Simulation summary

According to DFT-PBEsol, substitutional Au on the Cu site (Au<sub>Cu</sub>) in orthorhombic Al<sub>3</sub>Cu<sub>2</sub>NiScY<sub>2</sub> (space group Amm2, no. 38) (1 out of 8) has a substitution energy E<sub>sub</sub> of -1.11 eV.

According to MS-PBEl, substitutional S on the Se site (S<sub>Se</sub>) in orthorhombic NSeTi<sub>3</sub> (space group Cmcm, no. 63) (1 out of 6) (remark: doubtful: it includes the strain energy of another functional's geometry) has a substitution energy E<sub>sub</sub> of -0.60 eV.

At the optPBE-vdW level, Pb substituting for Bi in YBiO3 (space group C2/c) (1 in 8) (remark: doubtful: it includes the strain energy of another functional's geometry) shows a substitution energy E<sub>sub</sub> of 1.35 eV.

At the DFT (r2SCAN) level, substitutional Cd on the Sn site (Cd<sub>Sn</sub>) in cubic Cu<sub>4</sub>SnZn (space group F-43m, no. 216) (1 out of 4) (remark: doubtful) shows a substitution energy E<sub>sub</sub> of 0.21 eV.

According to vdW-DF-C09, substitutional Ge on the P site (Ge<sub>P</sub>) (site 4 of 6) in trigonal AlB<sub>2</sub>P<sub>3</sub> (space group P3m1, no. 156) (1 out of 18) (remark: doubtful: it includes the strain energy of another functional's geometry) has a substitution energy E<sub>sub</sub> of 1.73 eV.

At the hybrid DFT (HSE06) level, substitutional Mn on the Si site (Mn<sub>Si</sub>) in stannite Cu<sub>2</sub>HgSiTe<sub>4</sub> (1 out of 4) (remark: doubtful: it includes the strain energy of another functional's geometry) shows a substitution energy E<sub>sub</sub> of 0.21 eV.

At the WC level, substitutional Bi on the Ge site (Bi<sub>Ge</sub>) in tetragonal Zn<sub>2</sub>GeO<sub>4</sub> (zinc germanate) (space group I4<sub>1</sub>/amd, no. 141) (1 out of 4) (remark: doubtful: it includes the strain energy of another functional's geometry) shows a substitution energy E<sub>sub</sub> of 2.78 eV.

According to DFT-PBEsol, substitutional Nb on the Ta site (Nb<sub>Ta</sub>) (14-fold site) in rhombohedral Al<sub>6</sub>MnTa<sub>6</sub> (space group R-3m, no. 166) (1 out of 24) (remark: not the ground state) has a substitution energy E<sub>sub</sub> of -0.18 eV.

According to DFT (r2SCAN), substitutional Ag on the Zn site (Ag<sub>Zn</sub>) (site 3 of 3) in tetragonal SrZn<sub>11</sub> (space group I4<sub>1</sub>/amd, no. 141) (1 out of 22) has a substitution energy E<sub>sub</sub> of 0.08 eV.

At the TM level, Cd substituting for Sc in Sc3GaO6 (space group R-3) (1 in 12) (remark: doubtful: it includes the strain energy of another functional's geometry) shows a substitution energy E<sub>sub</sub> of 7.95 eV.

According to hybrid DFT (HSE06), Ag substituting for Al in purple plague (AuAl2) (space group Fm-3m) (1 in 32) (remark: doubtful) has a substitution energy E<sub>sub</sub> of 1.14 eV.

At the MACE-MPA-0 (machine-learned potential) level, substitutional Sr on the Cs site (Sr<sub>Cs</sub>) in tetragonal CsH<sub>4</sub>KPd (space group I-4m2, no. 119) (1 out of 4) shows a substitution energy E<sub>sub</sub> of -1.34 eV.

According to N12, Nb substituting for Hf in Hf2Ni9As (space group P4/mmm) (1 in 8) (remark: doubtful: it includes the strain energy of another functional's geometry) has a substitution energy E<sub>sub</sub> of 1.15 eV.

According to optPBE-vdW, substitutional Nb on the W site (Nb<sub>W</sub>) in α-tungsten carbide (1 out of 18) (remark: doubtful: it includes the strain energy of another functional's geometry) has a substitution energy E<sub>sub</sub> of -0.07 eV.

At the MACE-MPA-0 (machine-learned potential) level, substitutional Nb on the Ta site (Nb<sub>Ta</sub>) in tetragonal CuSe<sub>4</sub>Ta<sub>4</sub>Te<sub>4</sub> (space group I-4m2, no. 119) (1 out of 8) shows a substitution energy E<sub>sub</sub> of -0.21 eV.

According to hybrid DFT (HSE06), Se substituting for Te (next to 1 Cu and 2 Pd) in PdCuTe4 (space group P2/m) (1 in 32) has a substitution energy E<sub>sub</sub> of 0.12 eV.